- SnSSe, sheet: rev-vdW-DF2 (remark: doubtful) electron affinity 5.63 eV
- MoTe2, sheet: r2SCAN+rVV10 electron affinity 3.91 eV
- GaTe, sheet, two layers, turned 180°, Te over Ga: PBE+D3(BJ) electron affinity 4.06 eV
- platinum(IV) selenide, sheet, two layers, parallel, Se over Se: r2SCAN+rVV10 electron affinity 4.56 eV
- tungsten(IV) telluride, sheet, two layers, turned 180°, Te over a hollow: hybrid DFT (HSE06) (remark: doubtful: the step to a band edge, which was taken from another method's bands, may not hold here) electron affinity 3.44 eV
- BiSbTe₃, sheet, two layers, turned 180°, Te over a deeper Te: DFT (LDA) (remark: doubtful) electron affinity 4.58 eV
- diantimony triselenide, sheet, two layers, parallel, Se over Sb: optB88-vdW electron affinity 5.14 eV
- Bi₂SeTe₂, sheet: DFT (r2SCAN) electron affinity 4.38 eV
- WSe2, sheet, two layers, turned 180°, Se over a hollow: HSE06@PBE (remark: doubtful: the step to a band edge, which was taken from another method's bands, may not hold here) electron affinity 3.30 eV
- SiSSe, sheet, two layers, turned 180°, Se over Se: r2SCAN+D3(BJ) (remark: doubtful) electron affinity 5.51 eV
- gallium monosulfide, sheet, two layers, turned 180°, S over Ga: rev-vdW-DF2 electron affinity 4.05 eV
- BiSbSTe2, sheet: PBE+D3(BJ) (remark: doubtful) electron affinity 4.25 eV
- MoSeTe, sheet, two layers, parallel, Te over Mo: PBE+SOC (remark: doubtful) electron affinity 4.77 eV
- HfSSe, sheet, two layers, parallel, S over Se: rSCAN (remark: doubtful) electron affinity 5.20 eV
- gallium monoselenide, sheet, two layers, turned 180°, Se over Ga: PBE+D3(BJ) electron affinity 3.95 eV
- indium(II) telluride, sheet, two layers, turned 180°, Te over In: DFT (LDA) electron affinity 4.29 eV
- indium(II) sulfide, sheet, two layers, turned 180°, S over S: r2SCAN+D3(BJ) electron affinity 4.54 eV
- tungsten(IV) sulfide, sheet, two layers, parallel, S over W: PBE+D3(BJ) (remark: doubtful) electron affinity 3.91 eV
- BiSbSeTe₂, sheet, two layers, parallel, Te over Se: DFT (LDA) electron affinity 4.74 eV
- germanium(II) selenide, sheet: HSE06@PBE (remark: doubtful) electron affinity 3.51 eV
- Bi₂GeTe₄, sheet, two layers, parallel, Te over a deeper Te: HSE06@PBE electron affinity 4.05 eV
- SbScSe₂Te, sheet, two layers, turned 180°, Te over Se: DFT (r2SCAN) (remark: doubtful: the smearing may have much effect on the result) electron affinity 3.87 eV
- Bi₂GeSeTe₃, sheet: HSE03 (remark: doubtful) electron affinity 4.05 eV
- WSeTe, sheet, two layers, turned 180°, Te over Se: optB86b-vdW (remark: doubtful) electron affinity 4.63 eV